We ran DFT (r2SCAN) on Ni2PtCoSi4 [No. 6] and found that its formation energy per atom is -0.5 eV atom⁻¹.

We ran HSE06@PBE on the (11-20) surface of Al2O3 [R-3] (4.8 Å film) and found that its valence band maximum below the vacuum level is 8.4 eV.